First-principles data

At the PBEsol level, AlN (aluminum nitride) (+1.5% shear strain between [0001] and [1-100]) shows an energy relative to the unstrained cell of 0.817 meV/atom and a shear stress of 1.673 GPa.